DFT results

HLE17 gives the palladium copper selenide PdCu2Se4 (Imma, no. 74) an electronic density of states near the Fermi level (within about 0.4 eV) of 0.688 states/eV per atom. optB88-vdW gives Ti2W5C3N4 (P3m1, no. 156) an electronic density of states near the Fermi level (within about 0.4 eV) of 0.381 states/eV per atom. r2SCAN+rVV10 predicts that a B(i)[0] center in Ag-Zn compound AgZn5 (P-62m, no. 189) (36-atom cell) has an electronic density of states near the Fermi level (within about 0.4 eV) of 0.200 states/eV per atom. PBEsol gives Ti substituting for Hf in Hf2Cr3Ir (P63/mmc) (25% Ti) an electronic density of states near the Fermi level (within about 0.4 eV) of 0.954 states/eV per atom.